When a (112̄0) slab of Ba₂NH (space group P3̄m1) (9.6 Å film) is calculated with HSE06 hybrid DFT, the calculated smallest valence-to-conduction band gap at the same k-point is 1.183 eV.
We ran DFT (PBEsol) on Fe substituting for Ga in rock-salt GaN (space group Fm-3m) (1 in 27) (remark: doubtful) and found that its calculated max. energy gap near EF is 0.553 eV. As measured, undoped GaN (phase not stated) has a band gap of 3.5 eV (300 K, direct, approximate).